Calculated properties

At the DFT-r2SCAN level, IrRh2Os2 (space group R-3m) shows a cell volume per atom of 14.0 Å3/atom.
According to DFT-r2SCAN, TlYCa (space group P63/mmc) has a theoretical E_gap of 0.00 eV.
According to DFT-r2SCAN, Cu2ScBaP2 (space group P-3m1) has a formation energy of -0.92 eV atom⁻¹.
At the HSE06+D3 level, MgBrCl (space group P2/m) shows a theoretical E_gap of 6.27 eV.
According to DFT-r2SCAN, ZrB12 (space group Fm-3m) has a formation energy of -0.23 eV atom⁻¹.
According to DFT-r2SCAN, Cs3CuO3 (space group P63/m) has a density of 4.59 g/cm³, an energy relative to competing phases of 18 meV/atom and a cohesion energy of 3.21 eV atom⁻¹.
According to DFT-r2SCAN, AlFe2S4 (space group Fd-3m) has a density of 3.48 g/cm³, an energy relative to competing phases of 64 meV/atom, a cohesion energy of 4.27 eV atom⁻¹ and a density of states at the Fermi energy of 0.66 per eV per atom.
At the r²SCAN+rVV10 level, ordered CsI0.75Cl0.25 (space group Pmmm) shows a density of 4.49 g/cm³, an energy relative to competing phases of 25 meV/atom and a cohesion energy of 3.01 eV atom⁻¹.
At the DFT-r2SCAN level, IrLa2Si3 (space group P6/mmm) shows a formation energy of -0.99 eV atom⁻¹.
According to DFT-r2SCAN, RhFeMnSi (space group F-43m) has a net magnetic moment μ of 0.00 μB per atom.
At the DFT-r2SCAN level, MnYbS2 (space group R-3m) shows a density of 6.21 g/cm³, an energy relative to competing phases of 58 meV/atom, a cohesion energy of 4.52 eV atom⁻¹ and a density of states at the Fermi energy of 0.51 per eV per atom.
At the PBE force theorem level, CrF2 (space group I4/mcm) (transition: Néel) shows a θCW (magnetic force theorem) of -748 K, a magnon bandwidth from the magnetic force theorem of 129 meV and a spin-wave velocity c from force-theorem calculations of 54.7 km s⁻¹.
At the G0W0 from r²SCAN level, SrKSb (space group P63/mmc) (start: r²SCAN) shows a minimum over k of Ec(k) − Ev(k) in r2SCAN-based G0W0 of 1.53 eV and a minimum direct gap minus fundamental gap from G0W0 on top of r2SCAN of 0.00 eV.
According to r²SCAN+D4, (C2H7N)(C2N2S4) (space group P1) has a theoretical E_gap of 2.01 eV.
Experimentally, CaSn3 (Pm-3m) has a density of 6.01 g/cm³ (273 K). At the DFT-r2SCAN level, CaSn3 (space group Pm-3m) shows a density of 6.18 g/cm³, an energy relative to competing phases of 53 meV/atom, a cohesion energy of 3.32 eV atom⁻¹ and a density of states at the Fermi energy of 0.24 per eV per atom.
At the DFT-r2SCAN level, YTlS2 (space group R-3m) shows a formation energy of -1.73 eV atom⁻¹.